Calculated properties

Crystal  System  Theory  Result
Ti  (0001) slab, about 9 Å thick, with Ag for the outermost Ti  WC  workfunction 3.93 eV
tetragonal GeO2  (001) surface plane, 4.3 Å film  LDA  E_vac − E_CBM 6.32 eV